Calculated properties

TiN(111), with a full layer of O in the places of the next N, and H on one O in three, carrying the product of O-H* + Ru(dmbd)(CO)3 → O-Ru(CO)3(dmbd·H)*, reaction Ru(CO)3(dmbd·H)* + H2 → RuH(CO)3(dmbd·H)* + H* (with that H on an atom that held the fragment), 0.93 nm² surface unit cell by optB88-vdW//r²SCAN+rVV10 (remark: not checked against measurements; includes a rearrangement of the surface) => ETS − EIS, with the adsorbed state as initial state (IS) 0.29 eV
amorphous Al2O3, 7.2 OH per nm², after the RuCp2 reaction O-H* + RuCp2 → O-Ru(C5H5)* + CpH, reaction Ru(C5H5)* + H2 → RuH(C5H5)* + H* (with that H on an atom that held the fragment), 1.11 nm² surface unit cell by ωB97M-V//r²SCAN+rVV10 (remark: not checked against measurements; a bond of the adsorbed molecule is much longer than in the gas; one patch of a glass that a learned potential made; the slab has a lower form) => ETS − EIS, with the adsorbed state as initial state (IS) 1.11 eV
surface-hydroxylated (-111)-oriented monoclinic HfO2 carrying 2.3 terminally bound and 2.3 bridged OH per nm², reaction HfCp(NMe2)3 → Hf(C5H5)(NMe2)2* + NMe2* (HfCp(NMe2)3 = (cyclopentadienyl)tris(dimethylamido)hafnium), 1.31 nm² surface unit cell by HSE06-D3(BJ)//r²SCAN+rVV10 (remark: r2SCAN+rVV10 missed its lab check on barriers) => ETS − EIS, with the adsorbed state as initial state (IS) 0.46 eV, apparent activation energy relative to the separated reactants -1.18 eV
Si(100)-(2×1) with two Cl per dimer, one on each dimer atom, reaction SnCl4 → SnCl3* + Cl* (opening one of the surface's Si-Si bonds), 1.18 nm² surface unit cell by optB88-vdW//r²SCAN+rVV10 (remark: r2SCAN+rVV10 missed its lab check on barriers; an approximate top, which may be no true saddle; its electronic state is in doubt) => ETS − EIS, with the adsorbed state as initial state (IS) 1.74 eV, apparent activation energy relative to the separated reactants 1.30 eV
NH2/NH-terminated amorphous Si3N4 (4.3 NH2/nm², 4.3 NH/nm²), reaction N-H* + CCTBA → N-Co2(CO)6(C6H10·H)* (with further changes of bonds; CCTBA = dicobalt hexacarbonyl tert-butylacetylene), 1.16 nm² surface unit cell by ωB97M-V//r²SCAN+rVV10 (remark: r2SCAN+rVV10 missed its lab check on barriers; a higher saddle may lie on the way; a lower path may exist; a lower, reacted state exists; its edge-sharing tetrahedra may be unusually reactive; its electronic state is in doubt; one patch of a glass that a learned potential made; the slab has a lower form) => ETS − EIS, with the adsorbed state as initial state (IS) 2.29 eV
amorphous SiO2 with 4.1 OH per nm², reaction C10H23Si* + H2O → C10H24OSi + H* at a full inhibitor layer of (dimethylamino)dimethyl(octyl)silane (bound by SiMe2(nOct)(NMe2) + H* → SiC10H23* + C2H7N; 2.8 per nm²), 1.45 nm² cell by r²SCAN+rVV10 (remark: this method missed its lab check on layers' densities and losses; one patch of a glass that a learned potential made; the reference surface relaxed to a lower form; the slab has a lower form) => ETS − EIS, with the adsorbed state as initial state (IS) 1.16 eV, apparent activation energy relative to the separated reactants 0.76 eV, reaction energy to the adsorbed products, relative to the separated reactants -0.24 eV, overall energy change of reaction from isolated reactants to isolated products 1.02 eV, desorption energy of the gaseous by-product 1.25 eV
amorphous MoO3 with 4.1 OH per nm² (a model of molybdenum's native oxide), carrying the product of Mo(MeCp)(CO)2(NO) → Mo(MeCp)(CO)(NO)* + CO, reaction Mo(MeCp)(CO)(NO)* + H2 → MoH(MeCp)(CO)(NO)* + H* (with that H on an atom that held the fragment, with further changes of bonds), 1.46 nm² surface unit cell by optB88-vdW//r²SCAN+rVV10 (remark: not checked against measurements; a spin crossing wasn't calculated; one patch of a glass that a learned potential made; the precursor's own reaction is doubtful) => ETS − EIS, with the adsorbed state as initial state (IS) 1.07 eV, apparent activation energy relative to the separated reactants 0.96 eV
clean tungsten (110) surface, reaction C11H26NSi* + H2O → C11H27NOSi + H* at a full inhibitor layer of (dimethylamino)dimethyl(octyl)silane (bound by SiMe2(nOct)(NMe2) → SiC11H26N* + CH3*; 1.3 per nm²), 1.48 nm² surface unit cell by optB88-vdW//r²SCAN+rVV10 (remark: r2SCAN+rVV10 missed its lab check on layers' densities and losses; crowded by its periodic images; the adsorbed and transition states count from slightly different forms of the surface; the reference surface relaxed to a lower form) => ETS − EIS, with the adsorbed state as initial state (IS) 1.36 eV